Computed values

* aqueous half-reaction [MnF3(H2O)3] + e⁻ ⇌ [MnF3(H2O)3]⁻: ωB97M-V/SMD//B3LYP-D4 with no outer waters and a literature proton hydration energy (remark: this method missed its lab check; the method's mean absolute error on like measurements is 0.49 V) standard reduction potential vs. SHE 0.31 V
* aqueous half-reaction [Cu(C2H8N2)2(H2O)2]²⁺ + e⁻ ⇌ [Cu(C2H8N2)2]⁺ + 2 H2O, ligand, in any protonation state: ethylenediamine: r2SCAN-D4/SMD//B3LYP-D4 with no outer waters and a literature proton hydration energy (remark: the same calculation in ωB97M-V/SMD missed its lab check; the method's mean absolute error on like measurements is 0.26 V) standard reduction potential vs. SHE -0.52 V